Computed values

Compound	Space group	Theory	Result
MgCrAs$_2$O$_7$	#14	HSE06 hybrid DFT	calculated minimum vertical gap between the valence and conduction bands 2.80 eV
Sr-Zn-Al compound SrZn$_3$Al$_2$	#191	r2SCAN meta-GGA	average partial charge on strontium by Bader partitioning 1.28 e; average partial charge on zinc by Bader partitioning -0.85 e; average partial charge on aluminum by Bader partitioning 0.64 e